First-principles data

We ran r²SCAN on Na2CuNiF6 [P21/c] (element: Na) and found that its computed bandgap after full sodium extraction is 0.09 eV.
We ran r²SCAN+U on NaV4O8 [C2/m] (element: Na) and found that its computed bandgap after full sodium extraction is 0.47 eV.